An O atom (bonded to 4 In; to 3 In without the defect; 3.18 Å from the defect) at an O vacancy (charge +2; the missing O was bonded to 3 In; nearest metals In at 1.9 Å, In at 2.1 Å, In at 3.0 Å, In at 3.6 Å and In at 3.7 Å) in a-In-Zn-O (cation ratio In:Zn = 5:1) was studied in HSE06 on r2SCAN geometries (remark: such values missed their lab check; a learned potential made the glass; includes a lasting rearrangement of the glass), where its C_Q(¹⁷O) equals 2.79 MHz.

An O atom (bonded to 1 Ga and 2 Zn; to 1 In, 1 Ga and 1 Zn without the defect; 2.77 Å from the defect) at an O vacancy holding one H (charge -1; as H on metal; the missing O was bonded to 1 Ga and 2 Zn; nearest metals Ga at 1.8 Å, Zn at 1.9 Å, Zn at 2.5 Å, Ga at 2.9 Å and Zn at 3.4 Å) in non-crystalline In–Ga–Zn oxide with [In]:[Ga]:[Zn] = 1:3:6 was studied in LAK on r2SCAN geometries (remark: such values missed their lab check; a learned potential made the glass; it may ionize in a larger cell; metals trap two of the electrons, and in HSE06 such forms are almost never as stable as charge +1), where its C_Q(¹⁷O) equals 5.02 MHz.

Within HSE06 on r2SCAN geometries, an O atom (bonded to 3 Ga; 2.96 Å from the defect) at an O vacancy (charge 0; the missing O was bonded to 1 In and 2 Ga; nearest metals Ga at 1.8 Å, In at 1.8 Å, Ga at 2.8 Å, Ga at 3.3 Å and Zn at 3.3 Å) in non-crystalline In–Ga–Zn oxide with [In]:[Ga]:[Zn] = 1:3:2 (remark: such values missed their lab check; a learned potential made the glass) is found to have a C_Q(¹⁷O) of 5.06 MHz.

An O atom (bonded to 2 In and 2 Zn; 2.90 Å from the defect) at an O vacancy holding two H (charge 0; as two H on metals; the missing O was bonded to 2 In and 2 Zn; nearest metals Zn at 2.1 Å, In at 2.3 Å, In at 2.5 Å, In at 3.0 Å and Zn at 3.3 Å) in a-In-Zn-O (cation ratio In:Zn = 2:1) was studied in HSE06 on r2SCAN geometries (remark: such values missed their lab check; a learned potential made the glass; includes a lasting rearrangement of the glass; the sign means little, as η is near 1), where its C_Q(¹⁷O) equals 1.43 MHz.

An O atom (bonded to 2 In and 2 Ga; 2.91 Å from the defect) at an O vacancy (charge +2; the missing O was bonded to 2 In and 1 Ga; nearest metals In at 2.0 Å, In at 2.3 Å, Ga at 2.5 Å, In at 3.1 Å and In at 3.4 Å) in non-crystalline In–Ga–Zn oxide with [In]:[Ga]:[Zn] = 2:1:1 was studied in HSE06 on r2SCAN geometries (remark: such values missed their lab check; a learned potential made the glass; includes a lasting rearrangement of the glass), where its C_Q(¹⁷O) equals 3.44 MHz.

Within HSE06 on r2SCAN geometries, an O atom (bonded to 1 In, 1 Ga and 1 Zn; 3.01 Å from the defect) at an O vacancy (charge 0; the missing O was bonded to 3 In; nearest metals In at 1.4 Å, In at 2.1 Å, In at 2.2 Å, Ga at 3.1 Å and Zn at 3.3 Å) in amorphous In-Ga-Zn oxide (In:Ga:Zn = 2:3:1) (remark: such values missed their lab check; a learned potential made the glass) is found to have a C_Q(¹⁷O) of 2.76 MHz.

Within r2SCAN with semicore states, an O atom (bonded to 1 In, 1 Ga and 2 Zn at 1.94 to 2.22 Å) in non-crystalline In–Ga–Zn oxide with [In]:[Ga]:[Zn] = 1:4:1 (melt-quench model no. 5, without defects) (remark: such values missed their lab check; a learned potential made the glass; the sign means little, as η is near 1) is found to have a C_Q(¹⁷O) of 2.47 MHz.

Within LAK on r2SCAN geometries, an O atom (bonded to 1 Ga and 3 Zn at 1.89 to 2.33 Å) in amorphous Ga-Zn oxide (Ga:Zn = 2:1) (defect-free, quenched sample 7) (remark: such values missed their lab check; a learned potential made the glass) is found to have a C_Q(¹⁷O) of 3.45 MHz.

Within r2SCAN, an O atom (bonded to 3 In; 3.04 Å from the defect) at interstitial H (charge -1; as H on metal; nearest metals In at 1.7 Å, In at 2.2 Å, In at 2.6 Å, In at 2.8 Å and In at 2.9 Å) in a-In2O3 (remark: such values missed their lab check; a learned potential made the glass; usually not the lowest form at this charge) is found to have a C_Q(¹⁷O) of 5.32 MHz and a quadrupole asymmetry parameter η of 0.34.

Within LAK on r2SCAN geometries, an O atom (bonded to 3 Ga at 1.87 to 1.93 Å) in a-Ga-Zn-O (cation ratio Ga:Zn = 5:1) (melt-quench model no. 7, without defects) (remark: such values missed their lab check; a learned potential made the glass) is found to have a C_Q(¹⁷O) of 5.33 MHz.

An O atom (bonded to 2 In and 2 Zn; 2.76 Å from the defect) at an O vacancy with two H 4.3 Å away (charge 0; as two H on metals; the missing O was bonded to 4 In; the metals nearest to the vacant site are In at 2.2 Å, In at 2.7 Å, In at 2.7 Å, In at 2.9 Å and Zn at 3.0 Å) in a-In-Zn-O (cation ratio In:Zn = 1:2) was studied in r2SCAN (remark: such values missed their lab check; a learned potential made the glass; includes a lasting rearrangement of the glass), where its C_Q(¹⁷O) equals 1.73 MHz and its quadrupole asymmetry parameter η equals 0.23.

Within LAK on r2SCAN geometries, an O atom (bonded to 2 In and 1 Ga; 2.83 Å from the defect) at an O vacancy holding one H (charge +1; as H on metal; the missing O was bonded to 1 In and 2 Ga; nearest metals Ga at 1.8 Å, Ga at 2.2 Å, In at 3.3 Å, In at 3.4 Å and Ga at 3.5 Å) in amorphous In-Ga-Zn oxide (In:Ga:Zn = 1:2:1) (remark: such values missed their lab check; a learned potential made the glass) is found to have a C_Q(¹⁷O) of 5.48 MHz.